Within PBEsol on HSE06 geometries, the (Mo$_{In}$ + O$_{i}$) complex in cubic indium sesquioxide (charge 0, spin 1/2, on the In site with 6 O at a mean 2.19 Å, about C1 symmetry, nucleus: In with 6 O at 2.09 to 2.20 Å, 3.89 Å from the atom with the most spin) is found to have a ¹¹⁵In nuclear quadrupole coupling constant of 133 MHz and a local spin population from Voronoi analysis of 0.006 electrons.